Computed values

BiTlF₆ (R3̄) by HSEsol -> calculated direct band gap 4.414 eV, directional harmonic mean hole mass ⟨1/mh*⟩⁻¹ 1.213 mₑ
Ta₂NbW₅ (Cmmm) by optPBE-vdW -> DOS near EF (about ±0.4 eV) 0.556 states/eV per atom